Simulation summary

| crystal | symmetry | system | method | remark | specific surface energy [J m⁻²] |
|---|---|---|---|---|---|
| CaAl2Si2-type BaMg2As2 | P-3m1 | (10-11) surface | DFT (r2SCAN) | - | 0.49 |
| Mg$_2$ZnP$_2$(10$\bar{1}$2) surface | P3m1 | - | r2SCAN+rVV10 | - | 0.88 |
| CaAg$_2$GeSe$_4$(001) surface | P$\bar{4}$2m | - | DFT (r2SCAN) | may be polar | 0.73 |
| LiZnP | F-43m | (111) surface | DFT (r2SCAN) | may be polar | 0.72 |
| Pt$_{11}$In$_5$(210) surface | P2/m | - | DFT (r2SCAN) | - | 1.35 |
| TeSe(011) surface | P1 | - | r2SCAN+rVV10 | - | 0.27 |
| LiZn2GaSe4 | I-42m | (101) surface | DFT (r2SCAN) | - | 0.51 |
| Fe$_5$Al$_4$Si(103) surface | P4/mmm | - | DFT (r2SCAN) | - | 1.92 |